Calculated properties

Task: estimate the DFT-r2SCAN result for wurtzite GaN:Hf with 18.8% cation-site substitution and 6.25% of cation sites vacant for charge compensation (stress-free, one quasi-random Ga36Hf9N48 cell) (remark: not checked against measurements; functionals disagree widely).
Answer: k_t² 2.8 %

Q: What does RPBE give for Be on the Ni site (Be(Ni)) in B2 nickel monoaluminide (remark: not checked against measurements)?
A: The isotropic elastic dipole (positive for lattice expansion) is -0.5 eV.

Task: estimate the DFT-r2SCAN result for a Zn atom (bonded to 4 O; to 5 O without the defect; 2.34 Å from the defect) at an O vacancy (charge +2; the missing O was bonded to 1 In, 1 Ga and 2 Zn; nearest metals Zn at 2.3 Å, Zn at 2.3 Å, Ga at 2.9 Å, Ga at 3.2 Å and In at 3.7 Å) in amorphous InGaZnO_x (In/Ga/Zn molar ratio 4/2/3) (remark: not checked against measurements; a learned potential made the glass; includes a lasting rearrangement of the glass; without the cell's charged background, about 0.2 eV higher per unit of positive charge; with the core hole its sign may differ).
Answer: initial-state chemical shift of the Zn 1s binding energy from its mean in the defect-free film 0.37 eV and initial-state zinc 1s core-electron binding energy minus that of the same atom without the defect 0.10 eV

Q: What does rev-vdW-DF2 give for Ir(cyclo[CCH2CH2CHCHCH2CH2CH])(MeCp) adsorbed on Ir(111) precovered with 5.0 O per nm² (1.61 nm² cell)?
A: The Bader charge on the adsorbate (net) is 0.21 e, the Δφ on adsorption is -1.48 eV and the largest harmonic frequency of the adsorbed species is 3051 cm^-1.

Q: What does r2SCAN-D4//ωB97X-D3(BJ) give for the gas-phase dissociative ionization e⁻ + ZrCpMe2 → ZrCpMe⁺ + CH3 + 2 e⁻ (remark: not checked against measurements)?
A: The thermochemical threshold at 0 K is 8.54 eV.

Q: What does DFT-r2SCAN give for an O atom (bonded to 2 Ga and 1 Zn; 2.80 Å from the defect) at an O vacancy holding one H (charge +1; as H on metal; the missing O was bonded to 1 In, 1 Ga and 2 Zn; nearest metals Ga at 1.7 Å, In at 2.2 Å, Zn at 2.9 Å, Zn at 3.0 Å and Zn at 3.0 Å) in amorphous In-Ga-Zn oxide (In:Ga:Zn = 3:1:2) (remark: such values missed their lab check; a learned potential made the glass; includes a lasting rearrangement of the glass)?
A: The C_Q(¹⁷O) is 4.14 MHz and the quadrupolar asymmetry parameter ηQ is 0.74.

Task: estimate the r2SCAN on r2SCAN+rVV10 geometries result for a Cl atom (in Cl3Hf; bonded to Hf, and to In of the surface) of the adsorbed product of the step HfCl4 → HfCl3* + Cl* on bare bixbyite In2O3(111) (coverage 0.56 per nm²) (remark: the product may have lower forms).
Answer: Bader charge on Cl in the ground state -0.69 e, atoms-in-molecules (AIM) charge on Cl with the core vacancy present and its charge counted 0.03 e and number of electrons gained by the adsorbate on core-hole formation from Bader analysis, which overestimates the charge transfer 0.23

Q: What does rev-vdW-DF2 give for a single Al dopant replacing a host atom 3.7 Å under the Rh(100) surface?
A: The Al height above the topmost atoms of the clean surface is -3.75 Å, the displacement Δr of Al from its nominal lattice site is 0.02 Å, the shortest Al–Rh distance is 2.68 Å, the partial charge on Al from Bader analysis is 1.91 e and the maximum host-atom displacement is 0.02 Å.

Task: estimate the r2SCAN+rVV10 result for a C atom (bonded to H and 2 C; one of 2 alike) of intact adsorbed thiophene on CoSi₂(111) (bare, Si-Co-Si termination) (coverage 0.91 per nm²).
Answer: d_C-H 1.08 Å, length of the shortest carbon–carbon bond 1.34 Å, longest C–C bond 1.48 Å and height relative to the topmost heavy atom of the surface before adsorption 2.4 Å

Task: estimate the transition-state theory on r2SCAN+rVV10 (no better than guessing on published processes) result for the initial uptake of RuO4 after the inhibitor hexanethiol (100 Pa; a layer with a one-molecule gap in each cell wherever it stays) on bare Cu(111) vs. methylated a-SiO₂ as a SiOCH model (2.8 nm⁻² Si-CH₃, 1.4 nm⁻² OH) (precursor at 10 Pa) (remark: this method missed its lab check on sticking probabilities; first steps on ideal surfaces, not a film's selectivity; one patch of a glass that a learned potential made; the slab may have a lower form; this approach missed its lab check on selectivity; uptake on Cu(111) is rough; uptake on SiOCH may be too low).
Answer: decadic logarithm of the uptake rate ratio r(Cu(111))/r(SiOCH) at 150 °C 13.2 and decadic logarithm of the uptake rate ratio r(Cu(111))/r(SiOCH) at 250 °C 11.5

Task: estimate the LAK on r2SCAN geometries result for an O atom (bonded to 2 In and 2 Ga; 2.88 Å from the defect) at an O vacancy holding one H (charge +1; as H on metal; the missing O was bonded to 1 In, 1 Ga and 2 Zn; nearest metals Zn at 2.0 Å, Zn at 2.0 Å, Ga at 2.2 Å, In at 2.9 Å and Zn at 3.1 Å) in amorphous InGaZnO_x (In/Ga/Zn molar ratio 2/1/2) (remark: such values missed their lab check; a learned potential made the glass; includes a lasting rearrangement of the glass).
Answer: C_Q(¹⁷O) -2.65 MHz

Q: What does ωB97X-D3(BJ) give for the gas-phase oxidative addition IrCp(CO) + NH3 → IrH(NH2)Cp(CO)?
A: The nitrogen–hydrogen distance across the broken bond in the product is 2.43 Å, the Mayer bond order between the formerly bonded N and H atoms in the product is 0.02, the new Ir–N bond length in the product is 2.05 Å, the Mayer bond order between the newly bonded Ir and N atoms in the product is 0.83, the new Ir–H bond length in the product is 1.58 Å and the Mayer bond order between the newly bonded Ir and H atoms in the product is 0.87.

Task: estimate the r2SCAN molecular dynamics result for the oxygen recoil atom in MgO (magnesium oxide) (Fm3̄m) (bonded to 6 Mg, 184-atom cell at 0 K, kicked along [-0.73 -0.14 -1], 37° from pointing at a bonded neighbour, on a line that passes 0.6 Å from the O atom 2.9 Å ahead).
Answer: greatest distance of the primary recoil atom from its original site for an initial kinetic energy of 11.9 eV 1.31 Å, greatest distance of the primary recoil atom from its original site for an initial kinetic energy of 17.2 eV 1.78 Å, greatest distance of the primary recoil atom from its original site for an initial kinetic energy of 20.6 eV 2.34 Å, greatest distance of the primary recoil atom from its original site for an initial kinetic energy of 24.8 eV 3.23 Å, greatest distance of the primary recoil atom from its original site for an initial kinetic energy of 27.1 eV 3.41 Å and greatest distance of the primary recoil atom from its original site for an initial kinetic energy of 29.7 eV 3.39 Å

Q: What does r2SCAN-D4/SMD//B3LYP-D4 with 12 explicit outer waters give for the aqueous equilibrium [Ti(OH)4(H2O)2] + C4H7NO4 ⇌ [Ti(C4H6NO4)(OH)3(H2O)] + 2 H2O (ligand, in any protonation state: L-aspartate) (remark: not checked against measurements, and ωB97M-V/SMD's mean absolute error on binding constants is 1.8 log units)?
A: The log10(Keq) at T = 25 °C is 5.8.

Task: estimate the ωB97X-D3(BJ) result for the gas-phase ligand exchange Ga(C2H5)3 + Al(CH3)3 → Ga(C2H5)2(CH3) + Al(C2H5)(CH3)2.
Answer: r(Ga–C) for the bond formed in the first product 1.97 Å, Mayer bond order of the new Ga-C bond in the first product 1.05, Hirshfeld stockholder charge on the first product's gallium atom 0.51 e, length of the newly formed Al–C bond in the second product 1.96 Å, Mayer's bond order for the new aluminum-carbon bond in the second-listed product 1.01 and Hirshfeld charge of the aluminum atom in the second product 0.58 e

Task: estimate the PBE0-D3(BJ) result for the gas-phase reaction GaMe2(OiPr) + H2O → GaMe(OH)(OiPr) + CH4.
Answer: absolute wavenumber of the transition state's imaginary normal mode 1364 cm^-1, interatomic distance between oxygen and hydrogen in the transition state, for the bond that breaks 1.243 Å, interatomic distance between gallium and carbon in the transition state, for the bond that breaks 2.198 Å, dTS(C-H), forming bond 1.420 Å and dTS(Ga-O), forming bond 1.961 Å

Task: estimate the scalar-relativistic MP2 result for an isolated pair of neutral Na and Kr atoms (lowest electronic state found, spin-unrestricted) (remark: unlike r2SCAN's).
Answer: net number of unpaired electrons at 0.3 Å 1

Q: What does DFT-HSE06 give for a Si atom (bonded to 4 O at 1.61 to 1.65 Å; 2.8 Å from the defect's centre; 1.8 Å into the amorphous SiO2 from the interface) at interstitial H (charge -1; 2.3 Å into the amorphous SiO2 from the interface) in a stack of a-HfO₂ on a-SiO₂ (remark: one small model of the interface)?
A: The net charge on Si from ground-state IAO population analysis is 1.78 e.

Task: estimate the PBEsol ΔSCF on r2SCAN+rVV10 geometries result for a W atom (in Cl3OW; bonded to O and 3 Cl, and to 2 Ru of the surface) of reacted WOCl4 (split into Cl3OW (on Ru) and Cl (on Ru)) on pristine Ru(0001) (coverage 0.99 per nm²) (remark: its lab check passed, but had no case like this; its calibration, in a metal, may not carry over; other products may be lower; less sure for a transition metal in a compound).
Answer: W 4f7/2 binding energy (referenced to the Fermi level, calibrated to one measured line) 32.57 eV

Task: estimate the DFT-r2SCAN result for H_i in an amorphous-Al₂O₃ stack bounded by W(110) electrodes, with 6.2 more O atoms per nm² (3.8 Å inside the electrode from interface 1, 8.8×10¹³ per cm²) (remark: one site in one model; not checked against measurements).
Answer: formation energy with EF at the electrode Fermi level, relative to H₂ molecules 0.79 eV

Task: estimate the DFT-r2SCAN result for Sn on Si's site next to interstitial Si in diamond cubic Si (Fd-3m) (net spin 0 μB at charge +2 and 1 μB at charge +1) (remark: one charge is never the lowest (negative U); this method missed its lab check).
Answer: (2+/+) defect level above the top of the valence band 0.46 eV and (2+/+) defect level below the bottom of the conduction band 0.31 eV

Q: What does r2SCAN molecular dynamics give for the recoil ejection of Cl from the surface of chlorinated monoclinic HfO2(-111), with 2.3 terminal Cl and 6.9 bridging Cl per nm² (kick along the outward normal to the Cl atom, which has 1 Cl-Hf bond to the surface and is outermost, 1.31 nm² cell at 0 K, one trajectory after a recoil of 5.187 eV) (remark: the fragment may still share charge with the slab where its flight was stopped)?
A: The magnetization integrated over the atomic spheres of the Cl at 9.99 fs is 0.00 Bohr magnetons, the magnetization integrated over the atomic spheres of the Cl at 21.66 fs is 0.00 Bohr magnetons, the magnetization integrated over the atomic spheres of the Cl at 35.19 fs is 0.00 Bohr magnetons, the magnetization integrated over the atomic spheres of the Cl at 48.19 fs is 0.00 Bohr magnetons and the magnetization integrated over the atomic spheres of the Cl at 65.8 fs is 0.00 Bohr magnetons.

Q: What does PBE0-D3(BJ) on r2SCAN+rVV10 geometries give for the reaction Si-CH3 + H2 → Si-H + CH4 of one molecule with one Si-CH3 bond in hydrogenated amorphous silicon carbonitride (SiCN:H) with 39% H (modelled as Si36N22C28H54) (at one 1.86 Å bond picked for a low transition state, with the attacked Si bonded to 3 N and 1 C, and the leaving C to 3 H and 1 Si at angles of 109°, 112° and 113° to the bond) (remark: barely checked against measurements; the glass is a bond-switching model; other bonds change too; probably about 0.2 eV too low, to judge by coupled cluster on molecules)?
A: The energy of the activated complex relative to the free gas and the bare glass is 2.57 eV and the reaction barrier measured from the molecule's most stable state beside the bond is 2.69 eV.

Task: estimate the scalar-relativistic Hartree-Fock result for an isolated pair of neutral As and Mo atoms (lowest electronic state found, classical scattering by the repulsive part of the potential, by centre-of-mass energy) (remark: not checked against measurements).
Answer: MTCS at 100 eV 4.62 Å², MTCS at 300 eV 2.83 Å², MTCS at 1000 eV 1.50 Å² and MTCS at 3000 eV 0.805 Å²

Task: estimate the RPBE result for a single Ru adatom on bare TiN(111), ending in Ti (remark: the same calculation in r2SCAN+rVV10 missed its lab check on barriers; the program warned about an electronic state; the slab's magnetism may be an artefact).
Answer: Ed (hopping, easiest direction) 0.243 eV

Task: estimate the ωB97M-V without VV10//ωB97X-D3(BJ) result for gaseous MgCp(SMe) (name: (cyclopentadienyl)(methanethiolato)magnesium) (remark: not checked against measurements).
Answer: isotropic static electronic polarizability 16.3 Å3

Q: What does r2SCAN+rVV10 give for the reaction Si-O + HF → Si-F + H-O of one molecule with one Si-O bond in Hf₂Si₂O₅N₂ with an amorphous structure (mean over 2 typical bonds) (remark: barely checked against measurements; a learned potential made the glass; probably about 0.2 eV too low, to judge by coupled cluster on molecules; the search is unsure in glasses with a metal; many such bonds gave no path; the molecule may have easier ways to react; at some sites the attacked bond doesn't fully break; at some sites a higher saddle may lie on the way; at some sites it includes the molecule's move from another atom, where it may react more easily)?
A: The reaction barrier measured from the molecule's most stable state beside the bond is 1.30 eV.

Task: estimate the ωB97M-V//ωB97X-D3(BJ) result for gaseous Si(NMe2) (name: (dimethylamido)silicon).
Answer: positive-ion energy change on relaxing from the neutral's geometry -0.09 eV

Task: estimate the r2SCAN + defect scattering theory result for an Al-site vacancy (V(Al)) in Al₃Sc (scandium trialuminide) (Pm3̄m) (remark: not checked against measurements).
Answer: dilute-limit defect resistivity per at.% 11.2 μΩ cm per at.%

Q: What does ωB97M-V/SMD//B3LYP-D4 give for the aqueous cleavage of the Si-Si bond of SiH(SiH3)2-SiH3 (a cluster model of silicon) by OH⁻ (3 further explicit waters, etchant at 1 mol/L, associative path) (remark: this method missed its lab check)?
A: The relative electronic energy of the product complex (separated reactants set to zero) is -112.0 kJ/mol.

Task: estimate the ωB97M-V//ωB97X-D3(BJ) result for cleavage of free C₂H⁺ into C2 and H with the charge retained on the H fragment (parent molecule: ethynyl radical) (remark: not checked against measurements).
Answer: ΔE of dissociation at 0 K 6.97 eV

Task: estimate the PBE0-D3(BJ)/SMD//B3LYP-D4 result for the aqueous cleavage of the Ge-F bond of Ge(OH)3-F by water (3 further explicit waters, in pure water, associative path) (remark: this method missed its lab check).
Answer: ΔG‡(25 °C, largest rise from reactants or any earlier minimum) 36.9 kJ/mol and log10 of the Eyring rate constant per bond (s⁻¹) in pure water at 25 °C 6.3